Computed values

* LiHgAl3Si3O12 (P-1): r2SCAN volumetric mass density 4.47 g cm⁻³, energy above the convex hull of competing phases 41 meV per atom, cohesion energy 5.85 eV atom⁻¹
* In2(O2)F4 (C2/m): r2SCAN+rVV10 volumetric mass density 5.31 g cm⁻³, energy above the convex hull of competing phases 205 meV per atom, cohesion energy 3.91 eV atom⁻¹
* wurtzite-stannite Ag2HgSnSe4: r2SCAN+rVV10 volumetric mass density 6.39 g cm⁻³, energy above the convex hull of competing phases 14 meV per atom, cohesion energy 2.93 eV atom⁻¹ [experiment: density = 6.523 g/cm³ (orthorhombic, calculated from X-ray data)]
* BaRuIn3 (Pm-3m, no. 221): r2SCAN volumetric mass density 6.94 g cm⁻³, energy above the convex hull of competing phases 63 meV per atom, cohesion energy 3.50 eV atom⁻¹, density of states at the Fermi level 0.55 per eV per atom
* Sc9Pt10 (I4/m, no. 87): r2SCAN volumetric mass density 11.22 g cm⁻³, energy above the convex hull of competing phases 59 meV per atom, cohesion energy 6.14 eV atom⁻¹, density of states at the Fermi level 0.61 per eV per atom
* Mg7Sc14Ti2Te28Se4 (Cm): r2SCAN+rVV10 volumetric mass density 4.76 g cm⁻³, energy above the convex hull of competing phases 39 meV per atom, cohesion energy 4.23 eV atom⁻¹
* Cu16Zn8Sn7TaPTe7Se24 (Cm): HSEsol volumetric mass density 5.89 g cm⁻³, energy above the convex hull of competing phases 54 meV per atom
* CaMgCu2P2 (P-3m1, no. 164): r2SCAN+rVV10 volumetric mass density 4.25 g cm⁻³, energy above the convex hull of competing phases 34 meV per atom, cohesion energy 3.98 eV atom⁻¹, density of states at the Fermi level 0.05 per eV per atom